Simulation summary

At the PBE+U level, Cu2TlSe2O10 in C2/m shows a net magnetic moment μ of 0.1 μB per atom.

At the revPBE level, RuHfSn2O6 in #123 (at 4 GPa) shows a net magnetic moment μ of 0.1 μB per atom.

At the DFT-r2SCAN level, TiTa2HfO8 in #6 (at 8 GPa) shows a net magnetic moment μ of 0.1 μB per atom.

According to DFT-PBEsol, Co2Ir in #164 (+1.6% biaxial strain in the (0001) plane, other dimensions held) has a net magnetic moment μ of 1.1 μB per atom.

At the DFT-PBE level, ferric chloride (FeCl3) in #221 (at 8 GPa) shows a net magnetic moment μ of 0.0 μB per atom.

At the DFT-r2SCAN level, InMo4Se8 in #216 shows a net magnetic moment μ of 0.1 μB per atom.

At the DFT-PBEsol level, CoAg2Cu in Pmm2 (-1.5% biaxial strain in the (001) plane) shows a net magnetic moment μ of 0.4 μB per atom.

According to DFT (LDA), TiTaN2 in #187 has a net magnetic moment μ of 0.0 μB per atom.

At the PBE+U level, Mn2LiNaO4 in #74 shows a net magnetic moment μ of 1.0 μB per atom.

At the DFT-PBE level, PdFeB2 in #38 shows a net magnetic moment μ of 0.4 μB per atom.

According to LAK, Rh3TaLi4O8 in #166 has a net magnetic moment μ of 0.1 μB per atom.

According to DFT-PBEsol, ZrCrCN in #160 (-0.5% biaxial strain in the (0001) plane) (remark: not the ground state) has a net magnetic moment μ of 0.5 μB per atom.

According to DFT-PBEsol, Ga4Fe6Li in #166 (-4.5% biaxial strain in the (0001) plane) has a net magnetic moment μ of 1.0 μB per atom.

At the DFT-PBEsol level, Ti3Fe5 in Im-3m (-1% biaxial strain in the (001) plane) shows a net magnetic moment μ of 0.5 μB per atom.

At the DFT-r2SCAN level, Fe2BaB2O6 in #140 shows a net magnetic moment μ of 0.0 μB per atom.

At the MS2 level, V3O4 in Fd-3m (+2.4% biaxial strain in the (001) plane) shows a net magnetic moment μ of 1.0 μB per atom.